DFT results

wurtzite aluminium nitride, substitutional germanium on the aluminum site adjacent to substitutional zirconium on the aluminum site, charge -1, spin 1/2, about Cs symmetry, nucleus: Al with 4 N at 1.87 to 1.90 Å, 3.01 Å from the atom with the most spin, mean of 2 alike
functional: r2SCAN on HSE06 geometries
aluminum-27 nuclear quadrupole coupling eQV_zz/h: -2.70 MHz
spin-up minus spin-down electron count in the atom's Voronoi cell: 0.026 electrons